Compound & Space group & Theory & Result \\
\hline
HgBiAs & R3m & r2SCAN+rVV10 & maximum ρλ over the transport axes 49.5 ×10⁻¹⁶ Ω m² \\
La5Mg2Al & I4/mmm & r2SCAN & maximum ρλ over the transport axes 23.6 ×10⁻¹⁶ Ω m² \\
La$_5$IrSn$_2$ & Pbam & r2SCAN & maximum ρλ over the transport axes 50.6 ×10⁻¹⁶ Ω m² \\
Sc$_2$Ni$_3$Si$_2$ & Pbam & r2SCAN & maximum ρλ over the transport axes 47.5 ×10⁻¹⁶ Ω m² \\
RuAuAl$_2$ & P4/mmm & r2SCAN & maximum ρλ over the transport axes 26.3 ×10⁻¹⁶ Ω m² \\
CrCoNi$_{14}$ & Amm2 & r2SCAN & maximum ρλ over the transport axes 16.3 ×10⁻¹⁶ Ω m²; transport spin polarization 14 % \\
Hf$_3$Fe$_8$Sn & R3m & r2SCAN & maximum ρλ over the transport axes 30.2 ×10⁻¹⁶ Ω m²; transport spin polarization 28 % \\
TiV$_2$Mo$_6$ & C2/m & r2SCAN & maximum ρλ over the transport axes 11.1 ×10⁻¹⁶ Ω m² \\
Ag$_3$In$_2$Ga & Cmcm & r2SCAN & maximum ρλ over the transport axes 11.6 ×10⁻¹⁶ Ω m² \\
Sc$_2$CoZn$_3$ & R-3m & r2SCAN & maximum ρλ over the transport axes 18.1 ×10⁻¹⁶ Ω m²; transport spin polarization 22 % \\
YSc$_2$Au & Immm & r2SCAN & maximum ρλ over the transport axes 19.8 ×10⁻¹⁶ Ω m² \\
Ca$_6$Ag$_2$Sn$_7$ & C2/m & r2SCAN & maximum ρλ over the transport axes 278 ×10⁻¹⁶ Ω m² \\
ordered ScSe$_{0.5}$S$_{0.5}$ & R-3m & r2SCAN & maximum ρλ over the transport axes 34.5 ×10⁻¹⁶ Ω m² \\
ThAu2 & P6/mmm & r2SCAN & maximum ρλ over the transport axes 15.9 ×10⁻¹⁶ Ω m² \\
Zr5Pt & P4/mmm & r2SCAN & maximum ρλ over the transport axes 18.5 ×10⁻¹⁶ Ω m² \\
BaLaGa4 & Immm & r2SCAN & maximum ρλ over the transport axes 52.3 ×10⁻¹⁶ Ω m² \\
BaY$_2$Ga$_6$ & P6/mmm & r2SCAN & maximum ρλ over the transport axes 24.0 ×10⁻¹⁶ Ω m² \\
MnFe & Pmma & r2SCAN & maximum ρλ over the transport axes 36.8 ×10⁻¹⁶ Ω m² \\
ZrBi$_4$ & I-42m & r2SCAN+rVV10 & maximum ρλ over the transport axes 22.1 ×10⁻¹⁶ Ω m² \\
Y$_2$CoCuC & P4/mmm & r2SCAN & maximum ρλ over the transport axes 22.4 ×10⁻¹⁶ Ω m² \\
IrPdB & P2$_1$/m & r2SCAN & maximum ρλ over the transport axes 15.4 ×10⁻¹⁶ Ω m² \\
CaIrPtAl$_2$ & P4/nmm & r2SCAN & maximum ρλ over the transport axes 29.8 ×10⁻¹⁶ Ω m² \\
Sn$_8$Sb$_3$ & R-3m & r2SCAN+rVV10 & maximum ρλ over the transport axes 11.0 ×10⁻¹⁶ Ω m² \\
Ta$_4$NbMo & C2/m & r2SCAN & maximum ρλ over the transport axes 10.9 ×10⁻¹⁶ Ω m² \\
Zr$_4$NbFe$_5$ & P4/mmm & r2SCAN & maximum ρλ over the transport axes 25.0 ×10⁻¹⁶ Ω m² \\
PuMoB$_4$ & Pbam & r2SCAN & maximum ρλ over the transport axes 352 ×10⁻¹⁶ Ω m² \\
Ba2Ag2Au4Al & I4/mmm & r2SCAN & maximum ρλ over the transport axes 25.9 ×10⁻¹⁶ Ω m² \\
Mg$_4$Cu$_3$ & I4/mmm & r2SCAN & maximum ρλ over the transport axes 11.9 ×10⁻¹⁶ Ω m² \\
La2Ir4ZnGa3 & P-4m2 & r2SCAN & maximum ρλ over the transport axes 29.8 ×10⁻¹⁶ Ω m² \\
K$_2$CrPN$_4$ & I-4 & r2SCAN & maximum ρλ over the transport axes 430 ×10⁻¹⁶ Ω m²; transport spin polarization 100 % \\
SrPd$_2$Bi$_2$ & P4/nmm & r2SCAN+rVV10 & maximum ρλ over the transport axes 49.4 ×10⁻¹⁶ Ω m² \\
Sc$_4$IrPd$_3$ & P4/mmm & r2SCAN & maximum ρλ over the transport axes 11.7 ×10⁻¹⁶ Ω m²; transport spin polarization 4 % \\